formula; space group; system; theory; remark; result; lab value
Hg2SSe; Pmc21; -; PET-OMat-S+D3(BJ) (machine-learned potential); -; E_form -0.2 eV atom⁻¹; -
AsTaO₂Se₂; Cmmm; -; LDA; -; DOS within ~0.4 eV of E_F 0.167 states/eV per atom; -
AgSe₃; Im3̄m; -; PBE; -; K_0 70 GPa; -
Hf₃Mo₂CrN₆; P3m1; under uniaxial strain of -2% in the [112̄0] direction; PBEsol; not the ground state; average lateral strain 0.424 %; -
AuAg; Fd3̄m; -; EAM (force field); -; cell volume per atom 17 Å^3/atom; -
SrAl₆ZrO₁₂; C2; (100) plane strained biaxially by -3%, remaining dimensions unchanged; rigid-ion Morse (force field); -; "strain energy per atom 14.41 meV per atom; direction-averaged in-plane stress σ_ip (positive for tension) -7.255 GPa"; -
FePtNi₆; Pmm2; (001) biaxial strain, ε = -0.5%; PBEsol; -; magnetization M 0.9 μB per atom; -
Ba2BiTaO6; Pmm2; -; MACE-MPA-0 (machine-learned potential); doubtful: it includes the strain energy of another functional's geometry; E_form -2.6 eV atom⁻¹; -
TiNbRu₄Al₂; R3̄m; -; PBE; -; E_form -0.7 eV atom⁻¹; -
ordered GaTe₀.₅S₀.₅; P6̄m2; (0001) biaxial strain, ε = +0.75%; PBE+D3(BJ); without LO-TO splitting; highest Γ-point phonon frequency 302 cm-1; -
Ca₂NiO₃F; P4/nmm; -; r2SCAN; -; highest spin moment of any atom 0.910 Bohr magnetons; -
cubic perovskite CaHfO3; Pm-3m; at 8 GPa; PBE; -; electron band mass 0.51 m_e; -
Mn₃Ni₃Sn₂; Amm2; -; PBEsol; -; cell volume per atom 13 Å^3/atom; -
CoZn; P6/mmm; ferromagnetically ordered; WC; -; "DOS within ~0.4 eV of E_F 0.793 states/eV per atom; spin polarization near the Fermi level -46.09 %; highest spin moment of any atom 1.365 Bohr magnetons"; -
Hf₃SiO₈; Pmm2; -; PBEsol; -; cell volume per atom 11 Å^3/atom; -
cubic indium nitride; -; (001) plane strained biaxially by -3%, remaining dimensions unchanged; HSEsol; -; theoretical minimum direct band gap 0.661 eV; unstrained InN (zincblende, F-43m): band gap 0.61 eV (direct)